Computed values

With r2SCAN shifted to the HSE06 gap, we obtain for Al$_{2}$SiS (I$\bar{4}$2d) a long-wavelength index of refraction of 2.92, an ε$_{inf}$ of 8.50, an index of refraction n for 589 nm light of 3.32, a Δn(λ → ∞) of 0.071, an optical anisotropy Δn (589 nm) of 0.111 and an absorption threshold for vertical transitions at α = 1 μm⁻¹ of 2.32 eV. With hybrid DFT (HSE06), we obtain for KV$_{2}$O$_{4}$(SeO$_{3}$) (Pnma) a calculated VBM–CBM gap of 3.43 eV. Calculations on Ti$_{2}$NbCu (P4/mmm) with DFT (r2SCAN) yield an imaginary part of the interband dielectric function at 3 eV of 13 and an imaginary part of the interband dielectric function at 5 eV of 9.2. With r2SCAN shifted to the HSE06 gap with spin–orbit coupling, we obtain for Fr2RbAt3 (P-3m1) an absorption threshold for vertical transitions at α = 1 μm⁻¹ of 3.00 eV, a calculated optical absorption onset relative to E$_{g}$ of 0.03 eV, an absorption threshold for vertical transitions at α = 10 μm⁻¹ of 4.13 eV, an α at 589 nm (direct transitions only) of 0.00 per μm and a limiting efficiency of a 0.5-micrometre-thick solar cell based on the direct absorption spectrum of 4.4 %. Calculations on Co$_{3}$Be$_{2}$Ge (P$\bar{3}$m1) with DFT (r2SCAN) yield a perceptual lightness L* of 78, a CIELAB red-green coordinate a* of 3, a b* of 3 and a CIELAB chroma C* of 5. With DFT (r2SCAN), we obtain for Zr$_{6}$CoRh (I4/mmm) a saturation magnetic polarisation J$_{s}$ of 0.098 T and an electron spin polarisation at ε$_{F}$ of -17 %. With GW (G₀W₀@r2SCAN), we obtain for Sr$_{4}$Bi$_{2}$O (I4/mmm) a calculated E$_{g}$ (direct) of 2.03 eV, a Z$_{VBM}$ of 0.78, a quasiparticle renormalization factor Z at the CBM of 0.78, a calculated SOC-corrected band gap of 1.38 eV and a calculated min. direct gap (incl. SOC) of 1.52 eV. With DFT (r2SCAN), we obtain for Pt$_{12}$Ga$_{3}$Sb (P4/mmm) a Fermi-level DOS including spin-orbit effects of 0.37 per eV per atom. Calculations on VRh$_{5}$ (Cmmm) with DFT (r2SCAN) yield a 44 component of the elastic stiffness tensor in Voigt notation of 191 GPa, a 55 component of the elastic stiffness tensor in Voigt notation of 207 GPa and a 66 component of the elastic stiffness tensor in Voigt notation of 193 GPa. With DFT (r2SCAN), we obtain for La$_{2}$Fe$_{2}$Al (P4/mbm) a calculated VBM–CBM gap of 0.00 eV. With DFT (r2SCAN), we obtain for ZrMn$_{2}$ (R$\bar{3}$m) an electric field gradient (EFG) V$_{zz}$ at zirconium nuclei of -2.93 ×10²¹ V/m², an asymmetry parameter of the electric field gradient at Zr of 0.00, an unsigned quadrupole coupling constant (QCC) of Zr of 12.5 MHz and a highest pure quadrupole resonance frequency of zirconium of 3.74 MHz. Calculations on CsDyVBr6 (P312) with r2SCAN+U+rVV10 yield a V site magnetic moment without 4f moments of 2.59 μ_B.